Simulation summary

SnGe (I-4m2) was studied in r2SCAN meta-GGA, where its enthalpy of mixing ΔH$_{mix}$ with respect to pure Fd-3m germanium and Fd-3m tin equals 30.71 meV atom⁻¹.
tetragonal ordered Sn$_{0.75}$Ge$_{0.25}$ (P-4m2) was studied in SevenNet-l3i5 (machine-learned potential), where its enthalpy of mixing ΔH$_{mix}$ with respect to pure Fd-3m germanium and Fd-3m tin equals 24.33 meV atom⁻¹.